DFT results

KHg2AlTe4 (space group P3121), (0001) surface | r2SCAN meta-GGA | surface energy σ 0.14 J/m²
(010) phosphorus oxynitride surface (space group P2₁2₁2₁) | r2SCAN meta-GGA | surface energy σ 1.20 J/m²
(301) KAuH₃ surface (space group I4/mmm) | r2SCAN+rVV10 | surface energy σ 0.39 J/m²
(0001) AlB2-type hafnium diboride surface | r2SCAN meta-GGA | surface energy σ 4.13 J/m²